DFT results

## NbV3Ni8 intermetallic (space group Immm), -0.5% (001) biaxial strain
r2SCAN results
remark: without LO-TO splitting
top optical phonon: 291 cm-1